Computed values

Task: estimate the r2SCAN result for CoPt2Ni3GeSi5 (space group Pmm2, orthorhombic).
Answer: density 9.129 g/cm³, mean distance to the nearest neighbour 2.310 Å, lattice constant a 3.235 Å, lattice constant b 3.264 Å, lattice constant c 14.44 Å and mean distance from the Pt site to its 12 nearest neighbours 2.727 Å

Task: estimate the r2SCAN result for Mo4Au3O12 (space group Im-3, cubic) (under biaxial strain of +1% in the (001) plane).
Answer: density 8.430 g/cm³, mean distance to the nearest neighbour 2.024 Å, shortest distance from Au to its first shell of neighbours 2.314 Å, longest distance from Au to its first shell of neighbours 2.329 Å and strain normal to the (001) plane -0.529 %

When Cu2ZnSiS4 (α, orthorhombic) is measured, the density is 3.94 g/cm³ (experimental density).
Task: estimate the HSE06 result for kesterite Cu2ZnSiS4.
Answer: density 3.950 g/cm³, mean distance to the nearest neighbour 2.215 Å, lattice constant a 5.315 Å, lattice constant c 10.38 Å and mean distance from the Si site to its 4 nearest neighbours 2.143 Å

Task: estimate the HSE06 result for InAl4P4As (space group R3m, rhombohedral).
Answer: density 3.195 g/cm³, mean distance to the nearest neighbour 2.391 Å, lattice constant a 3.955 Å, lattice constant c 48.52 Å and mean distance from the In site to its 4 nearest neighbours 2.501 Å

Q: What does r2SCAN+D3(BJ) give for Pt3MoSe6Te2 (space group Pmm2)?
A: The density is 8.884 g/cm³, the mean distance to the nearest neighbour is 2.559 Å, the lattice constant a is 3.530 Å, the lattice constant b is 12.05 Å, the lattice constant c is 6.195 Å and the mean distance from the Pt site to its 6 nearest neighbours is 2.617 Å.

Task: estimate the rVV10 result for C26H20N2O4Te4 (space group C2/c, monoclinic).
Answer: density 2.304 g/cm³, mean distance to the nearest neighbour 1.249 Å, lattice constant a 7.500 Å, lattice constant b 8.745 Å, lattice constant c 41.12 Å and β of the conventional cell 91.92 °

Task: estimate the r2SCAN result for ZrIr8 (space group I4/mmm, tetragonal).
Answer: density 20.16 g/cm³, mean distance to the nearest neighbour 2.731 Å, lattice constant a 8.293 Å, lattice constant c 3.902 Å and mean distance from the Zr site to its 12 nearest neighbours 2.782 Å

Task: estimate the r2SCAN result for In5C3P (space group P63mc, hexagonal).
Answer: density 6.316 g/cm³, mean distance to the nearest neighbour 2.303 Å, lattice constant a 3.824 Å, lattice constant c 26.61 Å and mean distance from the P site to its 4 nearest neighbours 2.486 Å

Task: estimate the r2SCAN result for VRu2Ga (space group P4/mmm, tetragonal).
Answer: density 9.981 g/cm³ and mean distance to the nearest neighbour 2.583 Å

Task: estimate the r2SCAN result for Y4PbPTe2 (space group Imma).
Answer: density 6.216 g/cm³, mean distance to the nearest neighbour 3.023 Å, lattice constant a 8.629 Å, lattice constant b 12.20 Å, lattice constant c 8.615 Å and mean distance from the Pb site to its 6 nearest neighbours 3.001 Å

Task: estimate the r2SCAN result for Co3Ni4 (space group C2/m, monoclinic).
Answer: density 9.194 g/cm³, mean distance to the nearest neighbour 2.438 Å, lattice constant a 7.878 Å, lattice constant b 3.534 Å, lattice constant c 5.368 Å and β of the conventional cell 95.92 °

Task: estimate the r2SCAN result for Ta3PdIr2 (space group P4/mmm, tetragonal).
Answer: density 17.95 g/cm³, mean distance to the nearest neighbour 2.788 Å, lattice constant a 2.844 Å, lattice constant c 11.82 Å and mean distance from the Ir site to its 12 nearest neighbours 2.807 Å

Task: estimate the r2SCAN result for Cu2HgPbS3Se (space group Cm, monoclinic).
Answer: density 6.404 g/cm³, mean distance to the nearest neighbour 2.382 Å, lattice constant a 8.036 Å, lattice constant b 8.074 Å, lattice constant c 6.950 Å and β of the conventional cell 125.3 °

Q: What does r2SCAN give for Li2CdPbO4 (space group Imma, orthorhombic) (ordered Imma structure with 62% unlike-atom pairs)?
A: The density is 7.269 g/cm³, the mean distance to the nearest neighbour is 2.186 Å, the lattice constant a is 6.319 Å, the lattice constant b is 9.196 Å and the lattice constant c is 6.251 Å.

Q: What does r2SCAN give for Sr3Sc2ZrO9 (space group P-3m1, trigonal)?
A: The density is 4.627 g/cm³, the mean distance to the nearest neighbour is 2.225 Å, the lattice constant a is 5.832 Å, the lattice constant c is 7.163 Å and the mean distance from the Sr site to its 12 nearest neighbours is 2.919 Å.

Task: estimate the r2SCAN result for CoAuAg4Sn6 (space group P-3m1, trigonal).
Answer: density 8.855 g/cm³, mean distance to the nearest neighbour 2.751 Å, lattice constant a 4.239 Å, lattice constant c 16.87 Å and mean distance from the Ag site to its 8 nearest neighbours 2.864 Å

Task: estimate the r2SCAN result for MoCu (space group Pnma, orthorhombic).
Answer: density 9.713 g/cm³, mean distance to the nearest neighbour 2.571 Å, lattice constant a 9.644 Å, lattice constant b 4.278 Å, lattice constant c 5.287 Å and shortest distance from Mo to another atom 2.584 Å

Q: What does r2SCAN give for YBO3 (space group R-3c, rhombohedral)?
A: The density is 4.129 g/cm³, the mean distance to the nearest neighbour is 1.561 Å, the lattice constant a is 4.980 Å, the lattice constant c is 16.60 Å and the mean distance from the Y site to its 6 nearest neighbours is 2.283 Å.

Task: estimate the HSE06 result for K2PbBr6 (space group I4/m).
Answer: density 3.960 g/cm³, mean distance to the nearest neighbour 2.875 Å, lattice constant a 7.548 Å, lattice constant c 11.26 Å and mean distance from the Pb site to its 6 nearest neighbours 2.701 Å

Task: estimate the r2SCAN result for Li2MoF6 (space group P312, trigonal).
Answer: density 3.775 g/cm³, mean distance to the nearest neighbour 1.982 Å, lattice constant a 5.060 Å, lattice constant c 4.440 Å and mean distance from the Mo site to its 6 nearest neighbours 1.967 Å

Task: estimate the HSE06+D3 result for C12H18Cd2Cl4N6Te2 (space group P-1, triclinic).
Answer: density 2.496 g/cm³, mean distance to the nearest neighbour 1.362 Å, lattice constant a 7.801 Å, lattice constant b 8.852 Å, lattice constant c 8.922 Å and mean distance from the Te site to its first shell of neighbours 2.081 Å

Task: estimate the r2SCAN result for SrCa3Ti4O12 (space group Amm2, orthorhombic).
Answer: density 4.293 g/cm³, mean distance to the nearest neighbour 2.048 Å, lattice constant a 7.714 Å, lattice constant b 7.670 Å, lattice constant c 7.731 Å and mean distance from the Ca site to its first shell of neighbours 2.463 Å

Task: estimate the PBEsol result for BaMnSb (space group P4/nmm) (remark: not the ground state).
Answer: density 6.159 g/cm³, mean distance to the nearest neighbour 2.976 Å, lattice constant a 4.715 Å, lattice constant c 7.618 Å and mean distance from the Sb site to its 4 nearest neighbours 2.763 Å

Task: estimate the r2SCAN+rVV10 result for Sn3Te4 (space group P21/c, monoclinic).
Answer: density 6.254 g/cm³, mean distance to the nearest neighbour 3.012 Å, lattice constant a 7.491 Å, lattice constant b 7.357 Å, lattice constant c 8.361 Å and β of the conventional cell 92.93 °